* Pd12GaSb3 in P4/mmm, neutral Ga-on-Pd antisite (site 1 of 5), 32-atom cell, from the pure elements: DFT-PBEsol formation energy -0.08 eV
* Ca₂HfTaN₄ in P2/m: r²SCAN+D3(BJ) density of states within about 0.4 eV of the Fermi level 0.194 states/eV per atom
* Sr₂Mg₄Sn₃Ge in C222, Sb atom occupying a Sn lattice site (4-fold site), 1 in 9: MACE-MPA-0 (machine-learned potential) substitution energy -0.26 eV
* IrCo₂Pt in R3̄m, (101̄0) surface plane, 7.6 Å film: DFT-PBEsol surface energy 2.59 J/m²